When a (231) slab of AsF₅ [I4/m] is calculated with r²SCAN+rVV10 (remark: perhaps lowered by a distortion), the γ_surf is 0.28 J/m2.

We ran r²SCAN+rVV10 on In₂SSe₂ [Cc] and found that its computed minimum direct band gap is 1.40 eV.

When FeMoO3 [P-1] is calculated with r²SCAN+U, the energy gain of the lowest magnetic state found (collinear or noncollinear) over the trial's own order is 0.0 meV per magnetic atom, the noncollinear stabilization energy with the crystal structure held fixed is 0.0 meV per magnetic atom, the energy gain of noncollinear order over the lowest collinear state is 0.0 meV per magnetic atom, the noncoplanar stabilization energy relative to the most stable coplanar or collinear spin configuration is 0.0 meV per magnetic atom, the energy of the FM state above the lowest magnetic order (collinear or noncollinear) is 71 meV per magnetic atom and the magnetization allowing for noncollinear spins is 0.00 T.

We ran r²SCANh on AuCs₃O [P6₃/mmc] and found that its total magnetic moment per atom is 0.00 μ_B/atom.

When Ni₂O₅Y₂ [Pna2₁] is calculated with r²SCAN+U, the highest magnetic moment on any atom is 1.65 μ_B, the μ_0M_s is 0.00 T and the magnetic energy difference ΔE = E_other − EFM (lowest-energy other order) is -23 meV per magnetic atom.

When CrO₅Ru [P1̄] is calculated with r²SCAN+rVV10, the total magnetic moment per atom is 0.00 μ_B/atom.

When Ga₃O₄ [C2/m] is calculated with DFT-r2SCAN, the ρ_calc is 5.67 g/cm³, the energy above the lowest-energy combination of other phases is 49 meV atom⁻¹ and the crystal binding energy relative to isolated atoms is 4.79 eV atom⁻¹.

When AsFrRb₂ [Fm3̄m] is calculated with DFT-r2SCAN, the average volume per atom is 40.6 Å³/atom.

We ran DFT-r2SCAN on Cs5GeO3(NH)(NH2) [Pc] and found that its average volume per atom is 23.3 Å³/atom.

We ran DFT-r2SCAN on Ac₂Ge₃ [I4̄2d] and found that its ρ_calc is 7.64 g/cm³, its energy above the lowest-energy combination of other phases is 38 meV atom⁻¹, its crystal binding energy relative to isolated atoms is 4.49 eV atom⁻¹ and its DOS at EF is 0.45 per eV per atom.

We ran r²SCANh on Se₆Si₂SnTi [R3] and found that its average volume per atom is 25.9 Å³/atom.

When the (10-17) surface of LiScO2 [R-3m] is calculated with DFT-r2SCAN, the γ_surf is 0.99 J/m2.

When a (101) slab of CuNbPtS₄ [I4̄] is calculated with DFT-r2SCAN (remark: may be polar), the γ_surf is 0.54 J/m2.

When BaLa5Ga3 [P4bm] is calculated with DFT-r2SCAN, the heat of formation is -0.46 eV atom⁻¹.

We ran DFT-r2SCAN on EuTiCr3As5 [P-6m2] and found that its computed electronic band gap is 0.00 eV.

When AuGeN [P2₁/m] is calculated with DFT-r2SCAN, the ρ_calc is 10.46 g/cm³, the energy above the lowest-energy combination of other phases is 63 meV atom⁻¹, the crystal binding energy relative to isolated atoms is 4.06 eV atom⁻¹ and the DOS at EF is 0.12 per eV per atom.

We ran DFT-r2SCAN on the (110) surface of MgMn2Zn [Fm-3m] and found that its E_vac − EF is 4.12 eV.

We ran DFT-r2SCAN on a (103) slab of Ge₂MnMoSm [P4/nmm] and found that its E_vac − EF is 3.89 eV.

We ran r²SCAN+rVV10 on PbCrO4 [P21/c] and found that its shear modulus G is 24 GPa and its E is 63 GPa.

We ran DFT-r2SCAN on NiPd₇Te [Amm2] and found that its average volume per atom is 16.1 Å³/atom.

When Nb₂Te₅Zn₂ [P3̄m1] is calculated with r²SCAN+rVV10, the heat of formation is -0.35 eV atom⁻¹.

When GeS₄Te [C2] is calculated with r²SCAN+rVV10, the ρ_calc is 3.55 g/cm³, the energy above the lowest-energy combination of other phases is 128 meV atom⁻¹ and the crystal binding energy relative to isolated atoms is 3.22 eV atom⁻¹.

When Co4Rh5Pt [Amm2] is calculated with DFT-PBEsol, the highest magnetic moment on any atom is 1.92 μ_B, the μ_0M_s is 0.94 T, the abs((N_↑ − N_↓)/(N_↑ + N_↓)) at EF is 9 % and the magnetic energy difference ΔE = E_other − EFM (lowest-energy other order) is 28 meV per magnetic atom.

When Y2PtSe4 [P21/c] is calculated with r²SCAN+rVV10, the heat of formation is -1.47 eV atom⁻¹.

When ScTiPt2 [Pmm2] is calculated with DFT-r2SCAN, the total magnetic moment per atom is 0.00 μ_B/atom.

When Ru₆Si [Cmcm] is calculated with DFT-r2SCAN, the heat of formation is -0.16 eV atom⁻¹.

We ran DFT-r2SCAN on a (001) slab of Cr₄CuS₈V [Pmma] and found that its γ_surf is 0.85 J/m2.

We ran DFT-r2SCAN on SnF4 [I4/mmm] and found that its bulk modulus is 54 GPa.

When ordered Ba₀.₅Sr₀.₅I₂ [P2₁/m] is calculated with DFT-r2SCAN, the average volume per atom is 41.8 Å³/atom.

When CoSe₄Y₂ [Fd3̄m] is calculated with r²SCAN+rVV10, the average volume per atom is 26.3 Å³/atom.

We ran r²SCAN+U on a (101̄4) slab of calcite-type BCrO₃ and found that its valence band maximum below the vacuum level is 6.68 eV.

We ran DFT-r2SCAN on Cd3ZnCr8S16 [P63mc] and found that its highest magnetic moment on any atom is 2.87 μ_B, its μ_0M_s is 0.53 T and its magnetic energy difference ΔE = E_other − EFM (lowest-energy other order) is 3 meV per magnetic atom.